First-principles data

Within r2SCAN+rVV10, a tetragonal TiAl3 (101)/trirutile MgSb2O6 (100) junction is found to have a shortest distance across the interface of 1.77 angstrom and an interface dipole barrier of -1.46 eV.